Calculated properties

With HSE, we obtain for the interface of Si on Si0.75Ge0.25(001) (remark: the alloy is an ordered stand-in) an Ev(Si) - Ev(Si₀.₇₅Ge₀.₂₅) of -0.09 eV and an Ec(Si) - Ec(Si₀.₇₅Ge₀.₂₅) of -0.06 eV.
With r²SCAN+rVV10, we obtain for Fm-3m Na2S(110) on Pnma GeS(001) an ideal work of separation (W_sep) of 0.36 J m⁻², a shortest interfacial contact distance of 2.32 Å and an interfacial dipole of -0.91 eV.
With r²SCAN, we obtain for amorphous ZrO₂ with a crystalline W₃TaN₄ metal gate, with 7 O/nm² at the interface (remark: a learned potential made the glass; this method failed its lab check) an EWF of 5.064 eV.
Calculations on I4/mmm Pt2Si(112) on Fm-3m Pd(100) with r²SCAN+rVV10 yield an ideal work of separation (W_sep) of 3.59 J m⁻², a shortest interfacial contact distance of 2.24 Å and a ΔΦ (Pt₂Si relative to Pd) of 0.13 eV.